Computed values

crystal  system  method  remark  result
hydroxylated α-Al2O3(0001), with 15.3 bridging OH per nm²  O atom (bonded to C and Al; accepting an H bond from O; one of 3 alike) of intact adsorbed Al(OiPr)3, coverage 0.73 per nm²  r2SCAN+rVV10  -  bond length O-C 1.42 Å; bond length O-Al 1.73 Å; hydrogen-bond length from H to its acceptor (accepted from O) 1.88 Å; height above the adsorbate-free surface's top heavy atom 2.4 Å
vacancy-compensated Sr-doped Pca2₁ HfO2, Sr on 6.25% of cation sites and vacancies on 3.12% of O sites  (001) film, -2% biaxial strain, Hf30Sr2O62 SQS cell, homogeneous polarization switching via Pbcm with O crossing the cation planes  HSE06 on r2SCAN+rVV10 geometries  not checked against measurements  switching barrier 141.8 meV per formula unit
step NH3* + F* → NH2* + HF* on Mo(321) with a preadsorbed F coverage of 10.8 nm⁻²  surface cell area 1.11 nm²  r2SCAN+rVV10//rev-vdW-DF2  the same calculation in rev-vdW-DF2 missed its lab check on clean surfaces' barriers  reverse activation barrier from the separately adsorbed products 0.36 eV
solid Al(C5Me5)2H  8-formula-unit primitive cell of the Pbca molecular solid  PBE0-D4//rev-vdW-DF2  the same calculation in rev-vdW-DF2 missed its lab check on differences between like compounds  static sublimation energy (no vibrations) 96.1 kJ/mol; sublimation enthalpy at 298 K (estimated as the static energy minus 2RT) 91.1 kJ/mol; D4 dispersion part of the static sublimation energy 112.9 kJ/mol
Al2O3 on As-terminated In0.5Ga0.5As(001)  As atom (bonded to 1 H at 1.52 Å, 1 Ga at 2.50 Å and 1 In at 2.65 Å; bonded to the added H; 0.8 Å into the In0.5Ga0.5As from the interface) at a regular As-As bond with added 2 H (charge 0; 1.2 Å into the In0.5Ga0.5As from the interface) in a stack  HSE06 ΔSCF  atoms' shifts narrowly missed their lab check; one small model of the interface; the alloy is an ordered stand-in; atoms move off their sites  core-level As 3d binding-energy shift (relative to the same atom without the defect) 0.06 eV
uncovered (110) face of tungsten  band of the Si-C stretch of CH3 bonded to Si (one mode per cell) at the reacting site after the step SiMe3(NMe2) → SiMe3* + NMe2*, cell area 1.1 nm²  r2SCAN+rVV10  the product may have lower forms  mean length of the stretching bonds 1.900 Å; Cartesian force constant between the bond's two atoms (along the bond) 11.7 eV/Å²
Ga on Hf's site near the interface of amorphous HfO2 on amorphous InGaZn4O7  0.4 Å into the amorphous HfO2 from interface 2, at a site bonded to 7 O  HSE06 hybrid DFT  one site in one model  net spin moment (charge state +1) 0.00 μB; length of the Ga atom's shortest bond, to O (charge state +1) 1.866 Å; intrinsic atomic orbital (IAO) charge of the Ga atom (charge state +1) 1.02 e
α-cristobalite SiO2(101) surface with 4.9 single silanol groups per nm²  band of the O-H stretch of OH bonded to Hf and Si (one mode per cell) at the reacting site after the step Hf-O-H* + Ti(OMe)4 → Hf-O-Ti(OMe)3* + MeOH (earlier: HfCl4 binds at O-H and loses Cl as HCl, then H2O replaces the grafted group's Cl with OH, releasing HCl (three times)), cell area 1.6 nm²  r2SCAN+rVV10  not checked against measurements; the product may have lower forms  infrared intensity (per cell, field normal to the surface) 0.7 km/mol
Zr(CH3CH(CH2)CH3)I3 adsorbed on Al-terminated D023-ZrAl3(110)  -  rev-vdW-DF2  -  net Bader charge on the adsorbate -1.32 e; work function change on adsorption (one adsorbate per 1.47 nm²) -0.11 eV; highest harmonic wavenumber of the adsorbate 2994 cm-1
amorphous In-Zn oxide (In:Zn = 1:5)  O atom (bonded to 1 In and 3 Zn at 1.88 to 2.30 Å), defect-free, quenched sample 3  r2SCAN meta-GGA  such values missed their lab check; a learned potential made the glass  quadrupole coupling C_Q of ¹⁷O 2.93 MHz; field-gradient asymmetry η 0.78
AlN (aluminum nitride)  C–Ti complex (C_N–Ti_Al), charge -1, spin 1/2, about Cs symmetry, nucleus: Al with 4 N at 1.85 to 1.91 Å, 3.14 Å from the atom with the most spin, mean of 2 alike  HSE06 hybrid DFT  -  quadrupole coupling eQVzz/h of ²⁷Al -3.79 MHz; field-gradient asymmetry η 0.61; net spin on the atom (in its Voronoi cell) 0.010 electrons; net s spin on the atom (in its PAW sphere) 0.001 electrons; net p spin on the atom (in its PAW sphere) 0.002 electrons; net d spin on the atom (in its PAW sphere) 0.002 electrons
beta-ZrF4 (-111)  reaction ZrH2* + 2 F* → Zr vacancy + ZrH2F2(g) at a top Zr atom (originally bonded to 6 F), 1.80 nm² surface cell  rev-vdW-DF2//r2SCAN+rVV10  not checked against measurements  desorption energy of the etch product 2.37 eV
HfO2 on SiO2/Si(001)  Hf atom (bonded to 7 O at 2.01 to 2.39 Å; 2.3 Å from the defect's centre; 2.0 Å into the amorphous HfO2 from the SiO2/HfO2 interface nearest the channel's upper face) at an O vacancy (charge +2; 3.5 Å into the amorphous HfO2 from the SiO2/HfO2 interface nearest the channel's upper face) in a stack  r2SCAN ΔSCF on HSE06 geometries  atoms' shifts narrowly missed their lab check; one small model of the interface; atoms move off their sites; the defect has rebonded away from its first site; a final state kept from drawing electrons into an empty level; the frozen core made Hf's shifts 21% too large in test molecules  core-level Hf 4f binding-energy shift (relative to the mean line inside the amorphous HfO2 without the defect) 0.56 eV
CH3O adlayer on the Al/Cu-terminated (001) surface of η2-CuAl (axis setting b < c < a)  surface cell area 1.23 nm²  rev-vdW-DF2  not checked against measurements  mean formation energy per adsorbate (0.8 per nm², against CH4(g), H2O(g) and H2(g)) -0.40 eV
AlAs (aluminum arsenide)  Be–H complex (Be_Al–H_i), energetically preferred configuration in each charge state  HSE06 hybrid DFT  not checked against measurements  lowest principal value of the elastic dipole (positive if it expands the crystal) (charge 0) -1.7 eV; middle principal value of the elastic dipole (positive if it expands the crystal) (charge 0) -1.7 eV; highest principal value of the elastic dipole (positive if it expands the crystal) (charge 0) 2.2 eV
amorphous phase of In-Ga-Zn-O with 1:3:2 cation stoichiometry  O atom (bonded to 1 In, 1 Ga and 1 Zn at 1.84 to 2.12 Å), defect-free quenched configuration #8  r2SCAN meta-GGA  such values missed their lab check; a learned potential made the glass  quadrupole coupling C_Q of ¹⁷O 3.79 MHz; field-gradient asymmetry η 0.70